First-principles data

- Yb4SiSe3 (I4/mmm): r²SCAN electronic density of states near the Fermi level (within about 0.2 eV) 0.731 states/eV per atom
- CuGaTe2 (Pm), biaxial ε_∥ = +1.6%, (001) plane: rMS-RPBEl electronic density of states near the Fermi level (within about 0.2 eV) 0.031 states/eV per atom